| Formula | Symmetry | System | Method | Remark | Result |
|---|---|---|---|---|---|
| β-silicon nitride | P6$_3$/m | hafnium–oxygen complex (Hf$_\text{Si}$–O$_\text{N}$), charge 0, spin 1/2, on the N site with 3 Si at a mean 1.73 Å, about Cs symmetry, nucleus: Si with 4 N at 1.73 to 1.74 Å, 4.64 Å from the atom with the most spin | PBEsol on HSE06 geometries | this charge is never the stable one; the isotropic part lacks core polarization | A$_{iso}$(²⁹Si) -51.5 MHz; ²⁹Si dipolar hyperfine coupling T (A∥ = a$_{iso}$ + 2T) -2.59 MHz |
| otherwise H-passivated Ge(001)-2×1 surface | - | reaction SiHCl3(g) → SiHCl2* + Cl* (dissociative adsorption; SiHCl2 goes to the Ge atom and Cl to the B atom) at the two atoms of one dimer (bare Ge and bare B), 2.56 nm² supercell | rev-vdW-DF2//r²SCAN+rVV10 | not checked against measurements; its electronic state is in doubt | E(product) − E(separated reactants) -1.39 eV |
| the aqueous cleavage of the Si-O bond of Si(NH2)2(OH)-OSiH3 (a cluster model of silicon oxynitride) by water (helped by NH3) | - | 3 further explicit waters, etchant at 1 mol/L, an alternative to the lowest path found, associative path | r²SCAN-D4/SMD//B3LYP-D4 | this method missed its lab check | free energy of activation ΔG$_{act}$ (25 °C, max. rise from reactants or any prior minimum) 76.0 kJ/mol |
| InGaZnO$_4$ (R3m) doped with boron to 7.7×10²⁰ atoms/cm³ (6.25% of the zinc sites) | - | crystal with separate Ga and Zn layers, neutral dopants in a periodic supercell, undoped r2SCAN lattice parameters, C$_s$ site symmetry, without SOC | LAK on r²SCAN geometries | not checked against measurements; another form is close in energy, and other methods may prefer it | doping-induced valence band edge shift (aligned at the host cores) -0.030 eV; VBM spectral weight 79 %; proportion of the VBM wavefunction residing on B 0.0 %; CBM shift upon doping, with host-core alignment -0.044 eV; CBM spectral weight 98 %; B-projected weight of the conduction-band edge 0.3 % |
| migration of chlorine in the plane of the coincidence interface between Ir(111) and the Ti-terminated (111) face of TiN | - | commensurate 16:13 interface supercell, rotated 13.9°, TiN strained 0.8%/0.8% | RPBE | the same calculation in r2SCAN missed its lab check; an idealized interface | migration energy of the Cl–vacancy pair on Ir sites along [$\bar{1}$01] 3.56 eV; migration energy of the Cl–vacancy pair on Ir sites along [1$\bar{2}$1] 3.56 eV; Cl interstitial(cy) migration barrier along [$\bar{1}$01] 1.80 eV; Cl interstitial(cy) migration barrier along [1$\bar{2}$1] 1.80 eV |
| C5H7O2* (acac) → CH$_3$CCHC(CH$_3$)O* + O* on mixed Al/Ru-terminated RuAl(110) | - | acac: acetylacetonate | r²SCAN+rVV10//rev-vdW-DF2 | not checked against measurements; the slab's lower magnetic state isn't used | ΔE$_{rxn}$ (species adsorbed separately) -0.71 eV |
| a-InGaZnO (In:Ga:Zn = 2:3:1) | - | O atom (bonded to 1 In and 3 Ga at 1.88 to 2.30 Å), pristine, quenched model 3 | r2SCAN | such values missed their lab check; a learned potential made the glass | nuclear quadrupole coupling constant C_Q of ¹⁷O 3.01 MHz; asymmetry parameter of the nuclear quadrupole interaction 0.41 |
| amorphous HfO2 with 6.7 OH per nm² | - | surface O atom (bonded to H and Hf, and to Al of the adsorbate; donating an H bond to O; level with the adsorbate-free surface's top heavy atom) beside reacted Al(NMe2)3 (turned into C6H19AlN3 (with H from the slab, on Hf and O)), coverage 0.84 per nm² | r²SCAN+rVV10 | one small patch, and a learned potential made the glass; other products may be lower | bond distance R(O–H) 1.01 angstrom; bond distance R(O–Hf) 2.20 angstrom; d(O–Al_ads) 1.74 angstrom; donated H-bond length (H···O) 1.51 angstrom |
| Co (cobalt) | P6$_3$/mmc | F bound to a monovacancy, FM, equilibrium vacancies, p(HF) = p(H$_2$) = 1 bar, compound formation neglected | RPBE | not checked against measurements | log₁₀ c$_{eq}$ (dissolved F atoms per host atom, T = 100 °C) -49.1; log₁₀ c$_{eq}$ (dissolved F atoms per host atom, T = 400 °C) -28.8; log₁₀ c$_{eq}$ (dissolved F atoms per host atom, T = 800 °C) -19.2 |
| cubic zinc sulphide | - | platinum in an interstitial position | r²SCAN with HSE06 band edges | a lower state may be missing; such peaks were too low in GaN | peak emission energy E$_{em}$ for electron capture at charge +1 (if radiative) 2.20 eV |
| HI on clean monoclinic ZrO$_2$($\bar{1}$11) | - | coverage 0.75 per nm², reacted: split into I (on Zr) and H (on O), 1 I-H bond opened | ωB97M-V//r²SCAN+rVV10 | not checked against measurements; other products may be lower | reactive adsorption energy relative to the gas-phase molecule (negative = exothermic) -2.32 eV |
| Si (silicon) | - | gallium–cobalt complex (Ga$_\text{Si}$–Co$_\text{i}$), charge 0, spin 1, about C3v symmetry, nucleus: Si with 4 Si at 2.35 to 2.36 Å, 4.52 Å from the atom with the most spin, mean of 3 alike | HSE06 | - | net unpaired spin inside the atomic Voronoi polyhedron 0.005 electrons; net s-electron spin within the atom's projector augmented-wave sphere 0.001 electrons; p-projected spin magnetization within the atom's PAW sphere 0.002 electrons |
| BN (boron nitride) | F$\bar{4}$3m | argon in an interstitial position, at the chemical-potential limit giving the lowest formation energy, Δμ(Ar) = 0 eV (elemental reference) | r²SCAN with HSE06 band edges | a lower state may be missing; an unsure finite-size correction; not checked against measurements | E$_f$(q = +3, E$_F$ = E$_{VBM}$) 19.70 eV; E$_f$(q = +2, E$_F$ = E$_{VBM}$) 19.39 eV |
| amorphous In-Ga-Zn oxide (In:Ga:Zn = 3:1:1) | - | O atom (neighbours Ga at 1.84 Å (which has 4 O), In at 2.12 Å (5 O), In at 2.13 Å (6 O), In at 2.47 Å (6 O); 2.4 Å from the defect) at an O vacancy holding one H (charge +1; as H on metal; the missing O was bonded to 3 In; nearest metals In at 2.0 Å, In at 2.1 Å, In at 2.3 Å, Zn at 2.8 Å and Ga at 3.3 Å) | LAK on r²SCAN geometries | such values missed their lab check; a learned potential made the glass; includes a lasting rearrangement of the glass; the sign means little, as η is near 1 | nuclear quadrupole coupling constant C_Q of ¹⁷O -1.96 MHz; asymmetry parameter of the nuclear quadrupole interaction 0.95 |
| thermal ALD of ZrSi2 on Si-terminated ZrSi2(021) (axes c < a < b) from Zr(N(CH3)2)3Cp, then Si3H8 | - | doses: 10 Pa for 2 s then 100 Pa for 10 s, with 5 s purges | a mean-field microkinetic model on optB88-vdW//rev-vdW-DF2 (worse than guessing on published processes) | this model missed its lab check; the model has no sink for the precursor's carbon, so any that stays limits growth; no growth of ZrSi2, with solid SiC favoured; that may be false, as this functional puts deposition too far uphill | net areal density of Si atoms added per cycle at 100 °C 0.00 atoms/nm²; net areal density of Zr atoms added per cycle at 100 °C 0.00 atoms/nm²; net areal density of Si atoms added per cycle at 200 °C 0.00 atoms/nm²; net areal density of Zr atoms added per cycle at 200 °C 0.00 atoms/nm²; net areal density of Si atoms added per cycle at 300 °C 0.00 atoms/nm²; net areal density of Zr atoms added per cycle at 300 °C 0.00 atoms/nm² |
| silanol-terminated SiO$_2$ (α-cristobalite, (101) face) with 4.9 single ≡Si–OH sites per nm² | - | C atom (in a molecule with no bond to the surface; bonded to 3 H and C; one of 2 alike) of intact adsorbed SiHMe(OEt)2, adsorbate coverage of 0.61 per nm² | r²SCAN on r²SCAN+rVV10 geometries | - | Q$_{Bader}$ of C (ground state) 0.00 e; q$_{Bader}$(C) with the core hole (hole charge included) -1.10 e; Bader electron gain ΔN of the adsorbate in response to core ionization (overestimates the transferred charge) 0.05; CLS_max − CLS_min for C 1s over like atoms (initial state) 0.05 eV |
| reaction Mo(N(CH3)2)4(g) + 4 N2H4(g) → Mo(s) + 8 HCN(g) + 16 H2(g) + 2 N2(g) | - | - | RPBE//rev-vdW-DF2 | this method missed its lab check, putting depositions too far uphill | E$_{elec}$(products) − E$_{elec}$(reactants) 9.84 eV; Gibbs free energy change at 200 °C for gaseous reactants and products each at 1 bar -7.66 eV; Gibbs free energy change at 300 °C for gaseous reactants and products each at 1 bar -10.47 eV; Gibbs free energy change at 400 °C for gaseous reactants and products each at 1 bar -13.32 eV |
| surface reaction HCOOH(ads) → CHOH(ads) + O(ads) on Cp-covered Ir(211) (1.6 Cp nm⁻²) | - | supercell area of 1.82 nm² | RPBE//rev-vdW-DF2 | not checked against measurements | ΔE$_{rxn}$ (species adsorbed separately) -0.58 eV |
| beta-Ga2O3 | C2/m | S migration by the vacancy mechanism, path: the lowest for long-range travel along one line, on O's site, paired with a vacancy of O, charge 0 | r2SCAN | a rival form or path lies close; a doubtful electronic state; not checked against measurements | volume of migration, defined as +∂E$_m$/∂p 5.7 Å3; ∂E$_m$/∂ε$_{biax}$ in the (001) plane, tensile strain positive -166 meV/%; strain derivative of the migration barrier for uniaxial stress along [100] (tensile strain positive) 1 meV/% |
| bare tetragonal SrTiO3(001), TiO2-ended | - | ordered monolayer of the phosphonic acid C18H39O3P (R-PO(OH)2 → RPO3H* + H*, R = octadecyl, H* on a surface anion), 3.3 molecules per nm², 1 per cell | rev-vdW-DF2 | this kind of calculation missed its lab check; such tilts were far too large | chain tilt angle from the surface normal 55 ° |
| amorphous indium gallium oxide with an atomic In:Ga ratio of 1:5 | - | H atom (neighbours Ga at 1.58 Å (which has 4 O), Ga at 1.93 Å (4 O); nearest O at 2.26 and 2.34 Å) at interstitial H (charge -1; as H on metal; nearest metals Ga at 1.6 Å, Ga at 1.9 Å, Ga at 2.6 Å, Ga at 2.9 Å and Ga at 3.0 Å) | r2SCAN | such values missed their lab check, which had only other elements; a learned potential made the glass; usually not the lowest form at this charge | nuclear quadrupole coupling constant C_Q of ²H 0.068 MHz; asymmetry parameter of the nuclear quadrupole interaction 0.50 |
| amorphous InGaZnO$_4$ surface at a coverage of 6.9 OH per nm² | - | N atom (in C4H13HfN2O; bonded to 2 C and Hf, and to Ga of the surface) of the adsorbed product of the step O-Hf(NMe2)3* + H2O → O-Hf(NMe2)2(OH)* + HNMe2 (earlier: Hf(NMe2)4 binds at O-H and loses NMe2 as HNMe2), adsorbate coverage of 0.86 per nm² | HSE06 ΔSCF on r²SCAN+rVV10 geometries | its lab check passed, but had no case like this; one small patch, and a learned potential made the glass; the surface is metastable, as it has a lower form; the product may have lower forms | N 1s binding energy (referenced to the vacuum level of the adsorbate-free surface, calibrated to one measured line) 403.76 eV |
| HfZrO$_4$ (HZO) | Pc | aluminum–yttrium complex (Al$_\text{Zr}$–Y$_\text{Hf}$), ferroelectric orthorhombic phase with alternating (001) planes of Hf and Zr, q = -1, S = 1/2, near-C1 symmetry | DD-PBE0 on HSE06 geometries | this charge is never the stable one | total aluminum spin population -0.01 electrons; total hafnium spin population 0.00 electrons; total oxygen spin population 1.03 electrons; total yttrium spin population 0.00 electrons; total zirconium spin population -0.01 electrons |
| SiH$_3$N(CH$_3$)$_2$* dissociation to N(CH$_3$)$_2$* and SiH$_3$* on the Si-terminated NbSi$_2$(10$\bar{1}$2) surface at a precoverage of 16.9 Nb nm⁻² | - | supercell area of 1.53 nm² | r²SCAN+rVV10//rev-vdW-DF2 | the same calculation in rev-vdW-DF2 missed its lab check on clean surfaces' barriers; the surface itself rearranges; counts from the reactant's rearranged layer; the layer is metastable; only an estimate, as no saddle converged; the clean surface's value is doubtful | change in transition-state energy from the clean surface, with both energies relative to the gas -1.90 eV |